{"compound": "double perovskite Ba₂LuSbO₆", "method": "r2SCAN", "E_form [eV per atom]": -2.96}
{"compound": "Ti₂ZnN MAX phase", "method": "PBEsol", "E_form [eV per atom]": -1.14}
{"compound": "HoMn₂PN", "space_group": "Cmcm, orthorhombic", "method": "r2SCAN", "E_form [eV per atom]": -1.12}
{"compound": "Sc₄Ga₂O", "space_group": "I4/mmm, tetragonal", "method": "r2SCAN", "E_form [eV per atom]": -1.34}
{"compound": "Sr₃Ga₂O₆", "space_group": "Pbcn, orthorhombic", "method": "r2SCAN", "E_form [eV per atom]": -2.57}
{"compound": "TbMn₄Si₂", "space_group": "Cmmm, orthorhombic", "method": "r2SCAN", "E_form [eV per atom]": -0.44}
{"compound": "Li₃SbO₄ (lithium orthoantimonate)", "space_group": "I4̄3m, cubic", "method": "r2SCAN", "E_form [eV per atom]": -1.98}
{"compound": "Nb₁₁W₅", "space_group": "Pm3̄m, cubic", "method": "r2SCAN", "E_form [eV per atom]": -0.02}
{"compound": "Ho₂O₂(CN₂)", "space_group": "P3̄m1, trigonal", "method": "r2SCAN+rVV10", "E_form [eV per atom]": -2.48}
{"compound": "Sr₂ZnAl₃", "space_group": "Cm, monoclinic", "method": "PBEsol", "E_form [eV per atom]": -0.26}
{"compound": "Ni₂MnTe₃", "space_group": "P6₃/mmc, hexagonal", "method": "r2SCAN+rVV10", "E_form [eV per atom]": -0.26}
{"compound": "Hf₂Mo₂C₃", "space_group": "C2/m, monoclinic", "method": "r2SCAN", "E_form [eV per atom]": -0.63}
{"compound": "Ni4InSb", "space_group": "Cmcm", "method": "r2SCAN+rVV10", "E_form [eV per atom]": -0.15}
{"compound": "YZrNi₂", "space_group": "P2₁/m, monoclinic", "method": "r2SCAN", "E_form [eV per atom]": -0.41}
{"compound": "Lu₂(CN₂)₃ (lutetium carbodiimide)", "space_group": "R3̄c, rhombohedral", "method": "r2SCAN", "E_form [eV per atom]": -0.91}
{"compound": "V₂O₅ (vanadium pentoxide)", "space_group": "C2/m, monoclinic", "method": "r2SCAN+rVV10", "E_form [eV per atom]": -2.49, "experiment": "V2O5 (Pmmn): formation enthalpy -373 kcal/mol (298 K)"}
{"compound": "Dy₃Cd₈", "space_group": "R3̄m, rhombohedral", "method": "r2SCAN+rVV10", "E_form [eV per atom]": -0.34}
{"compound": "SrGaSbO₅", "space_group": "C2/c, monoclinic", "method": "r2SCAN", "E_form [eV per atom]": -2.27}
{"compound": "YZrSn", "space_group": "P4/nmm, tetragonal", "method": "r2SCAN", "E_form [eV per atom]": -0.71}
{"compound": "LuMn3B2", "space_group": "P6/mmm", "method": "r2SCAN", "E_form [eV per atom]": -0.34}
{"compound": "delta-LiV₂O₅", "space_group": "Cmcm, orthorhombic", "method": "HSE06+D3", "E_form [eV per atom]": -2.40}
{"compound": "Ca₃In₂O₆", "space_group": "Pbam, orthorhombic", "method": "r2SCAN", "E_form [eV per atom]": -2.56}
{"compound": "Bi₄Ru₆O₁₉", "space_group": "P1, triclinic", "method": "r2SCAN", "E_form [eV per atom]": -1.14}
{"compound": "Dy2(CN2)NCl", "space_group": "Cmmm", "method": "r2SCAN+rVV10", "E_form [eV per atom]": -1.66}